atomic H adsorbed on Co/Si-terminated CoSi(100) precovered with 6.0 I per nm² (1.17 nm² cell) was studied in optB88-vdW//rev-vdW-DF2 (remark: the same calculation in rev-vdW-DF2 missed its lab check on clean surfaces), where its formation energy referenced to gas-phase H$_{2}$ equals -0.07 eV and its ΔE$_{ads}$ relative to the clean surface (positive = weaker adsorption) equals 0.13 eV.
Within HISS, O_i near the Al$_{2}$SiO$_{5}$/GaN(0001) interface (0.4 Å into the amorphous Al2SiO5 from interface 2, the N face, (000-1), of GaN against Al2SiO5, bonded to 1 H + 1 N at charge 0, bonded to 2 Al at charge -2, Fermi level at the VBM of GaN, against O2 molecules) (remark: one site in one model; includes a wider rearrangement of the stack; not checked against measurements) is found to have a formation energy (q = -2) of 2.10 eV.
NH$_{2}$ adsorbed on the Ir(111) surface precovered with 2.9 × 10^14 PF$_{3}$/cm² (lateral cell area: 1.03 nm²) was studied in optB88-vdW//rev-vdW-DF2 (remark: the same calculation in rev-vdW-DF2 missed its lab check on clean surfaces), where its formation energy relative to NH$_{3}$(g) and H$_{2}$(g) equals -0.45 eV and its ΔE$_{ads}$ relative to the clean surface (positive = weaker adsorption) equals 0.02 eV.
Within HISS, a Si vacancy near the interface of SiO2 on relaxed Si0.25Ge0.75(001) (1.0 Å into the Si0.25Ge0.75 from interface 1, at a site bonded to 1 Ge + 1 O + 2 Si, Fermi level at the VBM of Si0.25Ge0.75, against Si) (remark: one site in one model; includes a wider rearrangement of the stack; its rebonding leaves an atom further out short of a bond; not checked against measurements) is found to have a formation energy (q = +1) of 3.10 eV.
Within hybrid DFT (HSE06), interstitial K near the interface of Si4O5N2 on Si(001) (0.3 Å into the Si from interface 2, bonded to 1 H + 2 N + 6 O at charge +1, bonded to 1 H + 2 N + 2 O + 2 Si at charge -1, Fermi level at the VBM of Si, against bcc K) (remark: one site in one model; its depth differs with its charge; a hybrid's energy for a metal is a doubtful reference; not checked against measurements) is found to have a formation energy (q = +1) of 0.05 eV.
chlorine substituting for oxygen in amorphous indium zinc oxide with In:Zn = 2:1 (substituting an O whose pristine bonds were Zn 1.87 Å, In 2.04 Å, Zn 2.05 Å, E$_{F}$ = E$_{CBM}$, chemical potentials from ½Cl$_{2}$ and ½O$_{2}$) was studied in DFT (r2SCAN) (remark: a learned potential made the glass; not checked against measurements; one site in one model; includes a lasting rearrangement of the glass), where its defect formation energy, q = +1 equals -0.17 eV.
Within RPBE//rev-vdW-DF2, CH$_{3}$NC(CH$_{2}$)N on the (101) face of Al/Cu-terminated θ-CuAl$_{2}$ (remark: the same calculation in rev-vdW-DF2 missed its lab check) is found to have a formation energy relative to CH$_{4}$(g), NH$_{3}$(g) and H$_{2}$(g) of 4.49 eV.
HfHCp adsorbed on Hf/N-terminated HfN(100) was studied in rev-vdW-DF2 (remark: this method missed its lab check), where its formation energy (reference species: Hf(s), CH$_{4}$(g), H$_{2}$(g)) equals 3.99 eV.
Within DFT (r2SCAN), an interstitial O2 molecule in amorphous InGaZnO4 of low density (4.75 g/cm³) (mean over sites beside voids, Fermi level at the conduction band minimum, against O2 gas) (remark: a learned potential made the glass; not checked against measurements, and a related check on crystals missed; without dispersion) is found to have a defect formation energy, q = 0 of -0.18 eV, a defect formation energy, q = -1 of -0.52 eV and a defect formation energy, q = -2 of -0.39 eV.
HCO adsorbed on Mo(321) precovered with 1.2 C6H6 per nm² (1.67 nm² cell) was studied in r2SCAN+rVV10//rev-vdW-DF2 (remark: the same calculation in rev-vdW-DF2 missed its lab check on clean surfaces), where its formation energy relative to CH$_{4}$(g), H$_{2}$O(g) and H$_{2}$(g) equals 0.22 eV.
atomic Si adsorbed on Ni/Si-terminated NiSi(111) precovered with 2.6 Si per nm² (lateral cell area: 1.16 nm²) was studied in rev-vdW-DF2 (remark: this method missed its lab check on clean surfaces), where its formation energy relative to SiH$_{4}$(g) and H$_{2}$(g) equals 0.12 eV and its ΔE$_{ads}$ relative to the clean surface (positive = weaker adsorption) equals 0.81 eV.
interstitial H near the interface of SiO2 on Ge(001) (1.0 Å into the amorphous SiO2 from interface 2, bonded to 1 O at charge +1, bonded to 1 Ge at charge -1, Fermi level at the VBM of Ge, against H2 molecules) was studied in hybrid DFT (HSE06) (remark: one site in one model; not checked against measurements), where its formation energy (q = +1) equals 0.26 eV.
Within HISS, O vacancy close to the Ge(111)/GeO$_{2}$ interface (2.3 Å into a-GeO$_{2}$ from interface 1, 2 Ge neighbors, E$_{F}$ = E$_{VBM}$(Ge), O$_{2}$ molecule reference) (remark: one site in one model; the carrier is trapped on other atoms nearby; not checked against measurements) is found to have a formation energy (q = -2) of 6.40 eV.
H* on Al-terminated Al$_{3}$Ti(110) with Ti preadsorbed at a coverage of 17.9 nm⁻² (lateral cell area: 1.4 nm²) was studied in rev-vdW-DF2 (remark: this method missed its lab check on clean surfaces; the surface itself rearranges; the program warned about an electronic state), where its formation energy referenced to gas-phase H$_{2}$ equals -1.21 eV and its ΔE$_{ads}$ relative to the clean surface (positive = weaker adsorption) equals -1.06 eV.
Within rev-vdW-DF2, AlH(iPr-amd) adsorbed on Al/Cu-terminated η2-CuAl(001) (axes b < c < a) (iPr-amd: N,N'-diisopropylacetamidinate) (remark: this method missed its lab check) is found to have a ΔE$_{f}$ [Al(s), CH$_{4}$(g), NH$_{3}$(g), H$_{2}$(g) reference] of 4.19 eV.
an O vacancy close to the o-HfO$_{2}$(100)/a-Al$_{2}$O$_{3}$ heterointerface (0.1 Å into the orthorhombic HfO2 from interface 2, at a site bonded to 1 Al + 2 Hf, Fermi level at the VBM of orthorhombic HfO2, against O2 molecules) was studied in DFT (r2SCAN) (remark: one site in one model; includes a wider rearrangement of the stack; not checked against measurements), where its formation energy (q = -2) equals 15.92 eV.
C2 adsorbed on Si-terminated NbSi2(10-12) precovered with 11.7 Si per nm² (1.53 nm² cell) was studied in RPBE//rev-vdW-DF2 (remark: the same calculation in rev-vdW-DF2 missed its lab check on clean surfaces; the surface itself rearranges; the layer rearranges into a lower form than its reference), where its formation energy relative to CH$_{4}$(g) and H$_{2}$(g) equals 4.53 eV and its ΔE$_{ads}$ relative to the clean surface (positive = weaker adsorption) equals 0.66 eV.
Within RPBE//rev-vdW-DF2, COH adsorbed on Al-terminated Ni2Al3(10-11) (remark: the same calculation in rev-vdW-DF2 missed its lab check) is found to have a formation energy relative to CH$_{4}$(g), H$_{2}$O(g) and H$_{2}$(g) of 2.04 eV.
Zr(CH3C(CH2)CH3)I3 adsorbed on Al-terminated D023-ZrAl3(110) was studied in optB88-vdW//rev-vdW-DF2 (remark: the same calculation in rev-vdW-DF2 missed its lab check), where its ΔE$_{f}$ [Zr(s), CH$_{4}$(g), HI(g), H$_{2}$(g) reference] equals -3.87 eV.
CH3O adsorbed on Rh(211) precovered with 9.4 CO per nm² (1.07 nm² cell) was studied in rev-vdW-DF2 (remark: this method missed its lab check on clean surfaces), where its formation energy relative to CH$_{4}$(g), H$_{2}$O(g) and H$_{2}$(g) equals 0.97 eV and its ΔE$_{ads}$ relative to the clean surface (positive = weaker adsorption) equals 0.57 eV.
Within DFT (r2SCAN), N on Si's site near the interface of pseudomorphic Si0.75Ge0.25 on Si(001) (3.1 Å into the Si0.75Ge0.25 from interface 1, at a site bonded to 4 Si, Fermi level at the VBM of Si0.75Ge0.25, against N2 molecules and Si) (remark: one site in one model; not checked against measurements) is found to have a formation energy (q = +1) of 1.46 eV, a formation energy (q = 0) of 1.30 eV and a formation energy (q = -1) of 1.68 eV.
Within optB88-vdW//rev-vdW-DF2, CN adsorbed on Ru/Si-terminated CsCl-type RuSi(110) precovered with 14.4 Si per nm² (0.97 nm² cell) (remark: the same calculation in rev-vdW-DF2 missed its lab check on clean surfaces; the surface itself rearranges; an adsorbed state may be short-lived) is found to have a formation energy relative to CH$_{4}$(g), NH$_{3}$(g) and H$_{2}$(g) of 2.39 eV and a ΔE$_{ads}$ relative to the clean surface (positive = weaker adsorption) of -0.15 eV.
NH2 adsorbed on Al/Co-terminated CoAl(110) precovered with 6.6 AlCl per nm² (0.91 nm² cell) was studied in optB88-vdW//rev-vdW-DF2 (remark: the same calculation in rev-vdW-DF2 missed its lab check on clean surfaces), where its formation energy relative to NH$_{3}$(g) and H$_{2}$(g) equals -0.46 eV and its ΔE$_{ads}$ relative to the clean surface (positive = weaker adsorption) equals 0.20 eV.
Within HISS, Ga vacancy near the interface of coherently strained Al$_{0.5}$Ga$_{0.5}$N on GaN(0001) (3.6 Å deep into the GaN at interface 1 (Ga-face (0001) GaN vs Al$_{0.5}$Ga$_{0.5}$N), site with 4 N neighbours, Fermi energy at the GaN VBM, α-Ga as the Ga reservoir) (remark: one site in one model; the defect moves or rebonds away from this site; a hybrid's energy for a metal is a doubtful reference; not checked against measurements) is found to have a formation energy (q = +3) of 4.96 eV and a formation energy (q = +2) of 6.36 eV.
SiH3SiH2SiH2 adsorbed on Si-terminated PtSi(011) (axes b < a < c) precovered with 3.8 CH3 per nm² (lateral cell area: 1.58 nm²) was studied in RPBE//rev-vdW-DF2 (remark: the same calculation in rev-vdW-DF2 missed its lab check on clean surfaces), where its formation energy relative to SiH$_{4}$(g) and H$_{2}$(g) equals -0.12 eV and its ΔE$_{ads}$ relative to the clean surface (positive = weaker adsorption) equals 0.15 eV.
SiFI on Si-terminated Mo$_{5}$Si$_{3}$(110) was studied in RPBE//rev-vdW-DF2 (remark: the same calculation in rev-vdW-DF2 missed its lab check), where its formation energy referenced to gas-phase HF, SiH$_{4}$, HI and H$_{2}$ equals -2.21 eV.
CH$_{3}$C(CH$_{2}$)N/Si-terminated CoSi$_{2}$(111) with an Co precoverage of 2.7 nm⁻² (lateral cell area: 1.12 nm²) was studied in RPBE//rev-vdW-DF2 (remark: the same calculation in rev-vdW-DF2 missed its lab check on clean surfaces), where its formation energy relative to CH$_{4}$(g), NH$_{3}$(g) and H$_{2}$(g) equals 3.69 eV and its ΔE$_{ads}$ relative to the clean surface (positive = weaker adsorption) equals 0.27 eV.
interstitial H near the HfO$_{2}$/Ge(001) interface (0.4 Å into the Ge from interface 2, the lower (001) face of Ge against HfO2, bonded to 1 O at charge +1, bonded to 1 O at charge -1, Fermi level at the VBM of Ge, against H2 molecules) was studied in HISS (remark: one site in one model; its rebonding leaves an atom further out short of a bond; not checked against measurements), where its formation energy (q = 0) equals 1.73 eV.
Within r2SCAN+rVV10//rev-vdW-DF2, atomic H adsorbed on Al/Ni-terminated NiAl(110) precovered with 1.2 iPr-amd per nm² (1.64 nm² cell, iPr-amd: N,N'-diisopropylacetamidinate) (remark: the same calculation in rev-vdW-DF2 missed its lab check on clean surfaces) is found to have a formation energy referenced to gas-phase H$_{2}$ of -0.52 eV.
Within DFT (r2SCAN), O_i near the SiO$_{2}$/Si$_{0.75}$Ge$_{0.25}$(110) interface, Si$_{0.75}$Ge$_{0.25}$ strained to Si (3.3 Å into the amorphous SiO2 from interface 1, bonded to 2 Si at charge 0, bonded to 2 Si at charge -2, Fermi level at the VBM of Si0.75Ge0.25, against O2 molecules) (remark: one site in one model; not checked against measurements) is found to have a formation energy (q = 0) of -2.49 eV.
Within r2SCAN+rVV10, a molybdenum vacancy close to the a-SiO$_{2}$/ML-MoS$_{2}$ interface (3.1 Å into the monolayer MoS2 from interface 2, at a site bonded to 6 S, Fermi level at the VBM of monolayer MoS2, against bcc Mo) (remark: one site in one model; the carrier is trapped on other atoms nearby; not checked against measurements) is found to have a formation energy (q = -1) of 8.23 eV.
C substituting for Si near the interface of SiO$_{2}$ on Si$_{3}$N$_{4}$ (1.8 Å into the amorphous SiO2 from interface 2, at a site bonded to 1 N + 3 O, Fermi level at the VBM of amorphous Si3N4, against graphite and Si) was studied in hybrid DFT (HSE06) (remark: one site in one model; includes a wider rearrangement of the stack; not checked against measurements), where its formation energy (q = 0) equals 3.89 eV.